Simulation summary

| Compound | Symmetry | System | Method | Remark | Result |
|---|---|---|---|---|---|
| Nb3W2C2N3 | P3m1 | neutral W vacancy (site 1 of 2), 40-atom cell | DFT-PBE | - | DOS within ~0.4 eV of E_F 0.274 states/eV per atom |
| SnPtS4 | Imma | (110) face, 10.2-Å-thick slab | SCAN | doubtful: it includes the strain energy of another functional's geometry | γ_surf 0.62 J/m^2 |
| Al2AsBi | P3m1 | (11-20) face, 8.6-Å-thick slab | B3LYP | - | calculated smallest valence-to-conduction band gap at the same k-point 2.129 eV |
| CaCoNiAs2 | I-4m2 | - | DFT-PBEsol | - | a-axis lattice constant 3.988 Å; lattice constant c 10.02 Å; ρ 6.412 g cm⁻³; ⟨d_NN⟩ 2.478 Å; shortest nearest-neighbor distance 2.319 Å |
| SnPtSe4 | C2/m | sheet, 2 layers | vdW-DF-C09 | - | conduction band minimum below the vacuum level 4.89 eV |
| InScO3 | C2/m | (100) face, 23.0-Å-thick slab | DFT-PBEsol | - | ⟨d_NN⟩ 2.049 Å; geometric slab thickness excluding atomic radii 21.50 Å; shortest nearest-neighbor distance 1.980 Å |
| InGa3Al2As4N2 | Cm | - | DFT-PBE | - | mean atomic volume 19.5 A^3/atom |
| PbFCl-type BaFCl | - | (100) face, 6.6-Å-thick slab | DFT-PBE | - | calculated smallest valence-to-conduction band gap at the same k-point 4.703 eV |
| NaLiSe2 | P3m1 | - | DFT-PBE | - | ρ 3.405 g cm⁻³; ⟨d_NN⟩ 2.678 Å; a-axis lattice constant 4.472 Å; lattice constant c 10.58 Å; mean nearest-neighbour (NN) separation for selenium 2.473 Å |
| Si3Ge2Sn | P3m1 | (11-20) face, d_slab = 4.1 Å, hydrogen termination | DFT-PBE | - | slab thickness between the outermost non-H nuclei 2.217 Å; smallest separation between two non-hydrogen atoms 2.359 Å |
| HfTiCl8 | P2 | neutral Cl vacancy (site 4 of 4), 30-atom cell, from the pure elements | PBE+D3(BJ) | - | E_f 2.92 eV |
| CdZn3S3Se | Cm | P-on-S substitution (site 2 of 6), 16.7% P-doped | DFT-PBEsol | - | a-axis lattice constant 26.08 Å; unit-cell edge length b 3.840 Å; lattice constant c 6.822 Å; avg. dopant–NN distance (4 neighbors) 2.411 Å; atomic volume change ΔΩ/Ω_0 -0.030 % |
| Au2Bi | Fd-3m | - | rSCAN | doubtful | DOS within ~0.4 eV of E_F 0.217 states/eV per atom |
| GaAlB2N4 | P3m1 | (11-20) face, 5.8-Å-thick slab | RPBE | - | ionisation energy 4.95 eV |
| MnBiSbTe4 | R3m | two-dimensional (2D) nanosheet, layer count 1 | DFT (LDA) | - | ionisation energy 4.61 eV |
| antimony telluride | R-3m | two-dimensional (2D) nanosheet, thickness of 3 layers | revPBE+D3(BJ) | - | ionisation energy 3.71 eV |